PET-MAD-S 1.6 (machine-learned potential) run on monoclinic PNbS5 (space group Pm) (remark: doubtful: it relaxed to a cell whose proportions differ from the given one's by over 8%) finished: Hill shear modulus = 6.98 GPa, Young's modulus (Voigt–Reuss–Hill average) = 17.23 GPa, νH = 0.234, longitudinal wave velocity of the polycrystalline aggregate = 2.861 km s⁻¹, transverse acoustic velocity vT in polycrystalline form = 1.686 km s⁻¹, θD from the mean sound velocity = 184.4 K
GGA-PBE run on cubic SnPdRhCo (space group F-43m), pressurized to 15 GPa finished: electronic density of states near the Fermi level (within about 0.2 eV) = 1.090 states/eV per atom, ⟨vF⟩ = 2.333 10⁵ m/s, spin polarisation in the vicinity of the Fermi level = -55.52 %, largest atomic spin magnetic moment = 1.637 μ_B
PET-OMat-S (machine-learned potential) run on Mn2SSe (space group P3m1), +0.8% biaxial strain in the (10-10) plane (remark: not the ground state) finished: energy relative to the unstrained structure = 0.741 meV per atom, mean biaxial stress (tension positive) = 0.637 GPa
GGA-PBE run on monoclinic ScLaK2Te4 (space group C2/m) (remark: without LO-TO splitting) finished: ω_max(Γ) = 199 1/cm
PET-OMat-S (machine-learned potential) run on HfSSe, sheet finished: formation enthalpy = -1.5 eV atom⁻¹
GGA-PBE run on HfTaNb2C4 (space group Cmmm), at 3 GPa finished: volume per atom = 11 Å^3/atom
GGA-PBEsol run on orthorhombic LiFePO4 (lithium iron(II) phosphate) (space group Fdd2) finished: D_calc = 3.663 g/cm3, avg. NN distance rNN = 1.690 angstrom, a-axis lattice constant = 5.616 angstrom, cell length b = 11.11 angstrom, unit-cell edge length c = 9.170 angstrom, min. NN distance for Fe = 2.004 angstrom; vs measured: LiFePO4 (olivine, Pnma): density 3.6 g/cm³ (theoretical (X-ray) density)
r²SCAN run on monoclinic TiZr2HfO8 (space group Cm), biaxially strained by +1.5% in the (010) plane finished: energy relative to the unstrained structure = 5.862 meV per atom, mean biaxial stress (tension positive) = 4.728 GPa
GW (G₀W₀@PBE) run on alpha-caustic soda (space group Cmcm) finished: theoretical Eg = 5.9 eV
GGA-PBE run on TaFeSe4, atomically thin sheet, uniaxial strain εxx = +1.2%, x ∥ shortest lattice vector finished: frequency of the lowest Γ-point optical mode (negative values denote imaginary frequencies) = 103.9 1/cm
PET-MAD-S 1.6 (machine-learned potential) run on rhombohedral PbHgSSe (space group R3m) finished: formation enthalpy = -0.4 eV atom⁻¹
GGA-PBEsol run on Zn2SeTe (space group Pm) finished: energy difference ΔE with respect to the Pm arrangement having 56% dissimilar-atom pairs = 4.870 meV per atom
LDA run on trigonal AlGa5N6 (space group P31m) finished: orientationally averaged effective hole mass (harmonic average) = 0.530 m_e
GGA-PBEsol run on MoS2, sheet finished: valence band maximum below the vacuum level = 6.0 eV
GFN1-xTB (tight binding) run on orthorhombic Mo3TaS8 (space group Imm2), under uniaxial strain of +1% in the [001] direction finished: electronic density of states near the Fermi level (within about 0.4 eV) = 0.296 states/eV per atom, energy relative to the unstrained structure = 0.766 meV per atom, axial stress under uniaxial loading (tensile positive) = 1.398 GPa
r²SCAN run on tetragonal Al2GaPAs2 (space group I-4m2), +3% biaxial strain in (001), no Poisson relaxation (remark: without LO-TO splitting) finished: ω_max(Γ) = 394 1/cm
r²SCAN run on cubic perovskite potassium trifluoromagnesate finished: theoretical Eg = 8.3 eV
GGA-PBEsol run on hexagonal ZnCdS2 (space group P-6m2), relaxed from orthorhombic Amm2 finished: relative total energy (P-6m2 phase taken as zero) = -0.03 meV per atom
GGA-PBEsol run on tetragonal Ti2AgLaO6 (space group P4/mmm) finished: theoretical lowest direct band-gap energy E_dir = 2.077 eV
rev-vdW-DF2 run on trigonal SnBrI (space group P3m1), using the PbBrI cell parameters finished: Hill shear modulus = 6.61 GPa, Young's modulus (Voigt–Reuss–Hill average) = 16.68 GPa, stiffness matrix element C11 = 27.40 GPa, stiffness matrix element C12 = 7.69 GPa, stiffness matrix element C13 = 6.97 GPa
r²SCAN run on RuFeAl2 (space group P4/mmm), at 6 GPa (remark: doubtful) finished: net spin moment = 0.4 μB/atom
r²SCAN run on monoclinic Sn2PbBaS4 (space group C2/m), +1.5% biaxial strain in (010), no Poisson relaxation finished: theoretical Eg = 1.1 eV
MACE-MPA-0 (machine-learned potential) run on cubic Ba2AlTaO6 (barium aluminum tantalate) (space group Fm-3m), initial space group: Fm-3m finished: formation enthalpy = -3.1 eV atom⁻¹
LDA run on Ga3AlP2As2 (space group Pm), +1.6% biaxial strain in the (001) plane finished: volume per atom = 21 Å^3/atom